With r2SCAN meta-GGA, we obtain for Ga at the Σ13 symmetric tilt grain boundary of fcc Cu with boundary plane (320) and tilt axis [001] (solute coverage of one atom per 0.69 nm²) (remark: not checked against measurements) a solute energy at the fracture surface, left in place after cleavage, relative to substitutional solution in bulk Cu (negative = segregates) of -0.45 eV.